| crystal | symmetry | system | functional | remark | work function Φ [eV] |
|---|---|---|---|---|---|
| NbMo | P4/nmm | (100) surface, 6.8 Å film | DFT (PBEsol) | - | 4.6 |
| Sc4AgZn2Al | R-3m | (10-10) surface, 5.5 Å film | r2SCAN meta-GGA | - | 3.3 |
| Zr5Ag | P4/mmm | (101) surface, 12.2 Å film | HSE06 hybrid DFT | - | 3.4 |
| (001) Ga₂La₅ surface | C2/c | 13.0 Å thick film | mBEEF | - | 3.1 |
| AgZn4 | C2/m | (100) surface, 11.8 Å film | HSE06 hybrid DFT | - | 4.2 |
| In₃Zr | - | (100)-oriented film, about 11 Å thick, with lead in place of the outermost indium | vdW-DF3-opt1 | - | 4.0 |
| HfO₂ | - | (100)-oriented film, about 7 Å thick, with selenium in place of the outermost oxygen | DFT (PBEsol) | doubtful | 3.9 |
| (101̄0) PdRh₂Ru surface | R3̄m | 7.7 Å thick film | DFT (PBEsol) | - | 4.9 |